Simulation summary

## adsorbate-free W(110), intact adsorbed butanal, at a coverage of 0.88/nm²
r²SCAN on r²SCAN+rVV10 geometries results
Φ_(surface+adsorbate): 4.20 eV

## Mo(110), with half a layer of O in threefold hollows (2×1), reacted Hf(OtBu)4 (split into C12H27HfO3 (on O) and C4H9O (on Mo)), coverage 0.55 per nm²
r²SCAN on r²SCAN+rVV10 geometries results
remark: other products may be lower
Φ_(surface+adsorbate): 4.23 eV

## adsorbate-free Co(0001), adsorbed product of the step TiCl3* → TiCl2* + Cl* (earlier: TiCl4 dissociates at its bond to Cl), at a coverage of 1.19/nm²
r²SCAN on r²SCAN+rVV10 geometries results
remark: the product may have lower forms
Φ_(surface+adsorbate): 4.88 eV

## bare TiN(100), adsorbed product of the step SiH2(NHtBu)2 → SiH2(NHtBu)* + NHtBu*, coverage 0.86 per nm²
r²SCAN on r²SCAN+rVV10 geometries results
remark: the program warned about the relaxation's electronic state; the product may have lower forms
Φ_(surface+adsorbate): 2.34 eV

## (0001) surface of ruthenium with every fcc hollow occupied by one hydrogen atom, intact adsorbed GaCl3, at a coverage of 0.99/nm²
r²SCAN on r²SCAN+rVV10 geometries results
Φ_(surface+adsorbate): 6.34 eV